{"compound": "PdAuPb2", "space_group": "P-3m1, #164", "method": "r²SCAN", "atomic volume [Å³ per atom]": 23.8}
{"compound": "BaThTe4", "space_group": "P21", "method": "r2SCAN+rVV10", "net magnetization [Bohr magnetons per atom]": 0.00}
{"compound": "InZrS2", "space_group": "P-3m1, #164", "method": "r²SCAN", "minimum ħω_p over polarizations [eV]": 2.56, "flat-surface solar absorptance [%]": 57, "Q_LSP (−ε′/ε″) at 633 nm": 0.00, "reflectance at 633 nm [%]": 20, "T_vis (daylight, 10 nm thick film) [%]": 64, "polarization contrast in reflectance at 633 nm [points]": 4}
{"compound": "K5NaO2Cl2", "space_group": "Amm2, #38", "method": "r2SCAN+rVV10, an upper bound", "polar well depth [meV/atom]": 8.2, "energy barrier for polarization reversal [meV/atom]": 8.2}